Simulation summary

Crystal	Space group	Case	Method	Ionization potential [eV]
(20-1) RbSb2 surface	C2/m, No. 12	top layer Rb, then Sb, from the bulk band edges	HSE06	2.95